Computed values

| compound | symmetry | system | functional | remark | result |
|---|---|---|---|---|---|
| monoclinic SnPb5SeTeS4 | Pm | - | r2SCAN meta-GGA | - | orientationally averaged effective hole mass (harmonic average) 0.211 m_0; excess enthalpy over a mechanical mixture of Pm SnPb5SeTe5 and Pm SnPb5SeS5 21.17 meV per atom |
| AlGaP2Te4Se4 | P1 | - | DFT-LDA | doubtful: it relaxed to a cell whose proportions differ from the given one's by over 8% | orientationally averaged effective hole mass (harmonic average) 0.284 m_0; excess enthalpy over a mechanical mixture of P1 AlPTe2Se2 and P1 GaPTe2Se2 0.072 meV per atom |
| monoclinic ZrTi2Pd3GeSi2 | Cm | - | r2SCAN meta-GGA | - | orientationally averaged effective hole mass (harmonic average) 0.725 m_0; median optical transition energy 2.775 eV; excess enthalpy over a mechanical mixture of Imm2 Ti3Pd3GeSi2 and Imm2 Zr3Pd3GeSi2 11.27 meV per atom |
| triclinic Bi3SbP4S4 | P1 | - | r2SCAN+D3(BJ) | - | orientationally averaged effective hole mass (harmonic average) 0.358 m_0 |
| orthorhombic GeSbTe | Pnna | - | rVV10 | doubtful: the gap is so narrow that the bands may be inverted | orientationally averaged effective hole mass (harmonic average) 0.323 m_0 |
| RhAl3S6 | R-3 | - | r2SCAN meta-GGA | - | orientationally averaged effective hole mass (harmonic average) 2.421 m_0 |
| orthorhombic Bi2SiO5 | Cmc2_1 | - | r2SCAN meta-GGA | - | orientationally averaged effective hole mass (harmonic average) 1.319 m_0; median optical transition energy 7.552 eV |
| monoclinic ZrSn2S5Se | Cm | two-dimensional structure, 1L nanosheet | r2SCAN meta-GGA | - | orientationally averaged effective hole mass (harmonic average) 0.301 m_0 |
| Mg2CdSe3 | Cc | - | DFT (PBEsol) | - | orientationally averaged effective hole mass (harmonic average) 0.401 m_0 |
| rhombohedral SrPtO3 | R-3 | - | r2SCAN meta-GGA | - | orientationally averaged effective hole mass (harmonic average) 3.808 m_0 |
| monoclinic K2LaBiSe4 | P2/m | - | DFT (PBEsol) | doubtful | orientationally averaged effective hole mass (harmonic average) 0.853 m_0 |
| CuInSTe | Cc | - | r2SCAN meta-GGA | - | orientationally averaged effective hole mass (harmonic average) 0.448 m_0 |